Computed values

GGA-PBEsol predicts that the band of the O-H stretch of OH bonded to Ga (one mode per cell) at the reacting site after the step Ga-O-H* + HfCl4 → Ga-O-HfCl3* + HCl (earlier: GaMe3 binds at O-H and loses Me as CH4, then H2O replaces the grafted group's Me with OH, releasing CH4 (twice)) on α-cristobalite SiO2(101) with a single-silanol density of 4.9 nm⁻² (1.6 nm² cell) (remark: another conformer than in r2SCAN+rVV10; the product may have lower forms) has an average length of the bonds undergoing the stretching vibration of 0.970 Å. GGA-PBEsol gives the band of the antisymmetric Hf-N stretch of NH2 bonded to Hf (mixed with the rock of NH2 bonded to Hf; one mode per cell) at the reacting site after the step N-Hf(NH2)(NEtMe)2* + NH3 → N-Hf(NH2)2(NEtMe)* + HNEtMe (earlier: Hf(NEtMe)4 binds at N-H and loses NEtMe as HNEtMe, then NH3 replaces the grafted group's NEtMe with NH2, releasing HNEtMe) on β-Si3N4(0001) (NH2: 6.0 nm⁻², NH: 6.0 nm⁻²) (1.5 nm² cell) (remark: the product may have lower forms) an average length of the bonds undergoing the stretching vibration of 2.087 Å.